Calculated properties

With DD-r²SCAN, we obtain for Zn on Ga's site next to a vacancy of O in β-Ga2O3 in C2/m (in its lowest form at each charge) (remark: its two charges lie on unlike sites or axes; not checked against measurements) a trap level E_t − E_v (-/+) of 3.86 eV, a rate of change with pressure of E_T − E_V for the (+1/-1) level of -14 meV/GPa and a pressure coefficient of E_C − ε(+1/-1) of 58 meV/GPa.

With r²SCAN on HSE06 geometries, we obtain for technetium incorporated on the zinc sublattice in zincite (ZnO) (charge +1, spin 2, about Cs symmetry, nucleus: O with 3 Zn at 1.95 to 2.03 Å and 1 Tc at 2.05 Å, 2.05 Å from the atom with the most spin, mean of 2 alike) (remark: in a test radical the isotropic part was over 25% off the all-electron value) an isotropic hyperfine parameter a for ¹⁷O of -12.2 MHz and an anisotropic ¹⁷O hyperfine coupling constant b (A∥ = a + 2b) of 1.22 MHz.

With hybrid DFT (HSE06), we obtain for interstitial O near the a-Al2O3/a-InGaZnO4 interface (5.0 Å inside a-Al2O3 from interface 2, coordinated by 1 O (q = +2) or 3 Al (q = -2)) (remark: one site in one model; its depth differs with its charge; this method missed its lab check; includes rebonding) a configuration coordinate displacement ΔQ for the 0/-2 transition of 16.4 amu^½ Å.

With optB88-vdW//rev-vdW-DF2, we obtain for Al(Me-amd)(CH3)2 on the Al/Ni-terminated NiAl(110) surface (Me-amd: N,N'-dimethylacetamidinate) (remark: the same calculation in rev-vdW-DF2 missed its lab check on binding energies) a ΔG of adsorption at 200 °C and a pressure of 10 Pa, harmonic adsorbate model of 0.20 eV.

Calculations on a Ga atom (bonded to 5 O; to 4 O without the defect; 2.77 Å from the defect) at an O vacancy holding two H (charge +2; as one H on metal and a hydroxyl; the missing O was bonded to 1 In and 2 Ga; nearest metals Ga at 1.9 Å, In at 1.9 Å, Ga at 3.1 Å, Ga at 3.2 Å and Ga at 3.6 Å) in non-crystalline In–Ga–Zn oxide with [In]:[Ga]:[Zn] = 2:3:1 with DFT (r2SCAN) (remark: such values missed their lab check; a learned potential made the glass; includes a lasting rearrangement of the glass) yield a gallium-71 quadrupolar coupling C_Q of -8.2 MHz and an asymmetry η_Q of the quadrupole coupling tensor of 0.54.

Calculations on a Ga atom (bonded to 4 O; 3.99 Å from the defect) at an O vacancy (charge +2; the missing O was bonded to 2 Ga and 1 Zn; nearest metals Ga at 2.1 Å, Ga at 2.4 Å, Ga at 2.8 Å, Ga at 3.0 Å and Zn at 3.2 Å) in non-crystalline In–Ga–Zn oxide with [In]:[Ga]:[Zn] = 1:4:1 with DFT (r2SCAN) (remark: such values missed their lab check; a learned potential made the glass) yield a gallium-71 quadrupolar coupling C_Q of -17.0 MHz and an asymmetry η_Q of the quadrupole coupling tensor of 0.84.

Calculations on the gas-phase dissociative ionization e⁻ + ZnMe(iBu) → Zn(iBu) + CH3⁺ + 2 e⁻ with CCSD(T)//ωB97X-D3(BJ) (remark: not checked against measurements) yield a thermodynamic threshold (T = 0 K) of 12.97 eV.

Calculations on Fe-doped zinc-blende AlN (8.33% of cations replaced) (cell and ions relaxed to zero stress, single Al44Fe4N48 SQS cell) with DFT (PBEsol) (remark: not checked against measurements) yield a lattice constant a of 4.387 Å.

With hybrid DFT (HSE06), we obtain for a nearest-neighbor Si(Al)–Si(Al) pair in B3 aluminum arsenide (lowest-energy configuration for each charge state) (remark: not checked against measurements) a formation energy change ΔE_form of the defect in charge state 0 for a -1.5% hydrostatic change in cell volume of -44 meV, a formation energy change ΔE_form of the defect in charge state 0 for a +1.5% hydrostatic change in cell volume of 38 meV, a formation energy shift for q = 0 under -2% in-plane biaxial strain on (001), energetically preferred orientation of -82 meV, a formation energy shift for q = 0 under +2% in-plane biaxial strain on (001), energetically preferred orientation of 16 meV, a change in defect formation energy at -1% strain under uniaxial stress along [110] for charge state 0, most favorable orientation of -37 meV and a change in defect formation energy at +1% strain under uniaxial stress along [110] for charge state 0, most favorable orientation of -23 meV.

Calculations on Ta dopant on the Si lattice site at the Shockley partial with 90° between its line and Burgers vector in Si (silicon) in No. 227 (Burgers vector 1/6⟨112⟩, line along ⟨110⟩, glide plane (111), core structure: glide set, with the single-period reconstruction, one defect per 15.4 Å of line) with DFT (r2SCAN) yield a shortest bond length of Ta at the dislocation core in the 0 charge state of 2.53 Å, a Löwdin charge on Ta at the dislocation core in charge state 0 of 0.36 e, a Hirshfeld moment on the Ta atom at the dislocation core (q = 0) of 0.40 μ_B, a separation between the most favourable binding site and the centre of the dislocation core in charge state 0 of 0.9 Å and a Voronoi excess volume, before segregation, of its most favourable core site at charge 0 of -1.2 %.

Calculations on interstitial O near the interface of amorphous Al2O3 on amorphous SiO2 (2.7 Å into the amorphous Al2O3 from interface 1, bonded to 1 Al + 1 Si at charge 0, bonded to 3 Al at charge -2, Fermi level at the VBM of amorphous Al2O3, against O2 molecules) with DFT (r2SCAN) (remark: one site in one model; its depth differs with its charge; not checked against measurements) yield a formation energy of the defect with charge q = -1 of 2.13 eV.

Calculations on a C atom (bonded to N and 2 C, and to Rh of the surface; one of 2 alike) of intact adsorbed benzotriazole on bare Rh(111) (coverage 1.01 per nm²) with RPBE ΔSCF on r²SCAN+rVV10 geometries (remark: not checked against measurements) yield a core-level C 1s binding-energy shift (relative to C bonded to N and 2 C in gaseous benzotriazole, a mean over 2 such atoms, after adding the adsorbate-free surface's work function) of -1.05 eV.

With transition-state theory on r²SCAN+rVV10, we obtain for a Co adatom on Ag(110) (remark: this method missed its lab check on barriers; the adatom is metastable, as it's lower once it enters or rearranges the surface; the prefactor is assumed, and may be tenfold off) an adatom-surface atom exchange rate per path at 25 °C of 4.3e+07 s⁻¹, an adatom-surface atom exchange rate per path at 100 °C of 3.9e+08 s⁻¹, an adatom-surface atom exchange rate per path at 250 °C of 4.8e+09 s⁻¹ and an adatom-surface atom exchange rate per path at 400 °C of 1.9e+10 s⁻¹.

Calculations on a free-standing (112) slab, 0.68 nm thick, of NbAs (niobium arsenide) in No. 109 (asymmetric slab of 6 atomic layers, ordered O adlayer of 3.2 atoms/nm² on the Nb-terminated top surface, T = 300 K, transport along [1-10]) with PBEsol on rescaled r²SCAN geometries (remark: not checked against measurements; functionals differ widely on its moments) yield a width-normalized ballistic conductance at ΔE_F = -0.2 eV of 1.09 G₀/nm, a width-normalized ballistic conductance at ΔE_F = -0.1 eV of 1.54 G₀/nm, a width-normalized ballistic conductance at ΔE_F = +0.1 eV of 2.18 G₀/nm and a width-normalized ballistic conductance at ΔE_F = +0.2 eV of 2.46 G₀/nm.

Calculations on an O atom (bonded to 4 Zn; 3.43 Å from the defect) at an O vacancy (charge 0; the missing O was bonded to 4 Zn; nearest metals Zn at 1.7 Å, Zn at 1.8 Å, Zn at 1.9 Å, Zn at 2.1 Å and Zn at 3.2 Å) in amorphous indium zinc oxide with an atomic In:Zn ratio of 1:5 with DFT (r2SCAN) (remark: such values missed their lab check; a learned potential made the glass; it may ionize in a larger cell; the sign means little, as η is near 1) yield an electric quadrupole coupling constant C_Q of the O-17 nucleus of -1.61 MHz and an asymmetry η_Q of the quadrupole coupling tensor of 0.94.

With a mean-field microkinetic model on rev-vdW-DF2 (worse than guessing on published processes), we obtain for platinum thermal ALD on the Pt(111) surface by alternating Pt(CH3)2(CO)2 and N2H4 pulses (doses: 10 Pa for 2 s then 100 Pa for 10 s, with 5 s purges) (remark: this model missed its lab check; the model has no sink for the precursor's carbon, so any that stays limits growth; self-limited growth) a net Pt GPC at 400 °C of 6.9 atoms/nm².